Calculations on Sc2BrCl2 (C2/m) with r²SCAN yield a volume of 24.4 Å³ per atom.